DFT results

| Formula | System | Theory | Remark | Result |
|---|---|---|---|---|
| the gas-phase reaction Hf(N(CH3)2)3Cp + HOSiH2OSiH2OH → Hf(OSiH2OSiH2OH)(N(CH3)2)3 + CpH | second reactant: a molecular model of a pair of neighbouring silanols; surface modeled: silica | r2SCAN-D4//ωB97X-D3(BJ) | not checked against measurements; the new group bends back onto the metal, which a surface may not allow; a species has a lower, rearranged form | enthalpy change from reactants to products at 298 K -47.5 kJ mol⁻¹ |
| gas-phase reaction Hf(NiPr2)4 → HfH(NiPr2)3 + iPrN=CMe2 | - | r2SCAN-D4//PBE0-D3(BJ) | not checked against measurements | reaction enthalpy change, ΔH_rxn (298 K) 123.2 kJ mol⁻¹ |
| gas-phase reaction cyclo[C(CCH)CHCHCHCHCH] → cyclo[C(CCH)CHCCCHCH] + H2 | - | ωB97M(2)//PBE0-D3(BJ) | not checked against measurements | molar enthalpy of reaction at 298 K 399.6 kJ mol⁻¹ |
| gas-phase ligand exchange between Ga(CH3)3 and SiH2I2 to form Ga(CH3)2I and SiH2ICH3 | - | PW6B95-D3(BJ)//ωB97X-D3(BJ) | not checked against measurements | enthalpy change from reactants to products at 298 K -88.3 kJ mol⁻¹ |
| gas-phase reaction Ir(EtCp)(chd) → Ir(EtCp) + chd | chd: 1,3-cyclohexadiene | ωB97M-V//PBE0-D3(BJ) | not checked against measurements | molar enthalpy of reaction at 298 K 454.4 kJ mol⁻¹ |
| gas-phase reaction Hf(CH3)2Cp2 + cyclo[OSiH2OSiH2] → Hf(OSiH2OSiH2(cyclo[CHCHCHCHCH]))(CH3)2Cp | second reactant: a molecular model of a siloxane ring of two Si; surface modeled: silica | PW6B95-D3(BJ)//ωB97X-D3(BJ) | not checked against measurements | enthalpy change from reactants to products at 298 K -51.4 kJ mol⁻¹ |
| the gas-phase ligand exchange ScCl3 + SiH2I2 → ScCl2I + SiH2ClI | - | PW6B95-D3(BJ)//ωB97X-D3(BJ) | not checked against measurements | enthalpy change from reactants to products at 298 K -1.8 kJ mol⁻¹ |
| oxidative addition reaction Ru(CO)4 + Si2H6 → Ru(SiH3)2(CO)4 in the gas phase | - | ωB97M-V//ωB97X-D3(BJ) | this method missed its lab check on transition metals' reaction enthalpies | enthalpy change from reactants to products at 298 K -199.5 kJ mol⁻¹; ΔG_rxn (100 °C, 1 bar) -134.5 kJ mol⁻¹; ΔG_rxn (200 °C, 1 bar) -116.8 kJ mol⁻¹; ΔG_rxn (300 °C, 1 bar) -99.2 kJ mol⁻¹; ΔG_rxn (400 °C, 1 bar) -81.7 kJ mol⁻¹ |
| gas-phase abstraction reaction of SiF4 with SiH3 to give SiF3 and SiH3F | - | ωB97M-V//ωB97X-D3(BJ) | - | enthalpy change from reactants to products at 298 K 54.4 kJ mol⁻¹; ΔG_rxn (100 °C, 1 bar) 46.7 kJ mol⁻¹; ΔG_rxn (200 °C, 1 bar) 44.9 kJ mol⁻¹; ΔG_rxn (300 °C, 1 bar) 43.1 kJ mol⁻¹; ΔG_rxn (400 °C, 1 bar) 41.3 kJ mol⁻¹ |
| the gas-phase reaction AlMe2(nPr) → AlHMe2 + propene | - | ωB97M(2)//PBE0-D3(BJ) | not checked against measurements | reaction enthalpy change, ΔH_rxn (298 K) 110.7 kJ mol⁻¹ |
| gas-phase reaction Ga(OEt)3 → GaH(OEt)2 + MeCHO | - | PBE0-D3(BJ) | not checked against measurements | reaction enthalpy change, ΔH_rxn (298 K) 105.7 kJ mol⁻¹; reaction entropy change at 298 K, 1 bar 189 J/(mol K) |
| the gas-phase reaction IrO2 → IrO + O | - | PBE0-D3(BJ) | not checked against measurements; spin-orbit coupling is treated only roughly | molar enthalpy of reaction at 298 K 526.8 kJ mol⁻¹; ΔS at 298 K and 1 bar 125 J/(mol K) |
| the gas-phase reaction PH2(iBu) → PH + isobutane | - | ωB97M-V//PBE0-D3(BJ) | not checked against measurements | reaction enthalpy change, ΔH_rxn (298 K) 197.7 kJ mol⁻¹; G(products) − G(reactants) at 298 K and 1 bar 157 kJ mol⁻¹; G(products) − G(reactants) at 500 K and 1 bar 128 kJ mol⁻¹; G(products) − G(reactants) at 700 K and 1 bar 100 kJ mol⁻¹ |
| the gas-phase reaction GaMe2Cl + HF → GaMeFCl + CH4 | - | ωB97M(2)//PBE0-D3(BJ) | - | reaction enthalpy change, ΔH_rxn (298 K) -96.6 kJ mol⁻¹ |
| gas-phase abstraction pathway from ReCl5 + H to ReCl4 + HCl | - | r2SCAN-D4//ωB97X-D3(BJ) | the same calculation in ωB97M-V missed its lab check on transition metals' reaction enthalpies; strong spin-orbit coupling is left out | enthalpy change from reactants to products at 298 K -147.0 kJ mol⁻¹ |
| gas-phase reaction SiH2F2 → SiF2 + H2 | - | RPBE//PBE0-D3(BJ) | not checked against measurements | molar enthalpy of reaction at 298 K 115.2 kJ mol⁻¹ |